Calculated properties

With r2SCAN+rVV10, we obtain for MeSH adsorbed on bare Ge(100), with buckled dimers (p(2×2)) (molecular adsorbate, areal density 0.78 nm⁻²) a shortest adsorbate–surface S–Ge distance of 2.45 angstrom, a largest Δr(S–H) upon adsorption of 0.016 angstrom, a largest Δr(C–H) upon adsorption of 0.001 angstrom and a largest Δr(S–C) upon adsorption of -0.001 angstrom.